Computed values

tetragonal Ti2TaVN2 (P4mm) by PET-OMat-S (machine-learned potential) -> V/N 12.1 Å³/atom
triclinic C4H4GaI3N2 (P-1) by optPBE-vdW -> CBM effective mass 4.99 m0
tetragonal MgGeBi2 (P4/mmm), keeping the MgSnBi2 lattice by r2SCAN meta-GGA (remark: doubtful) -> density of states within about 0.2 eV of the Fermi energy 0.499 states/eV per atom, avg. Fermi velocity vF 9.231 10⁵ m/s
orthorhombic SrAu2GeS2Se2 (P2_12_12), P21212 chemical order, 54% hetero-pairs by HSE06 hybrid DFT (remark: doubtful: the cells may differ in a second way, such as a distortion that only some of them made, so their differences needn't come from the stated change) -> theoretical bandgap 2.04 eV